DFT results

At the SevenNet-l3i5 (machine-learned potential) level, Zr_La in rhombohedral perovskite LAO (1 of 8 replaced) shows an energy of substitution of 2.9 eV.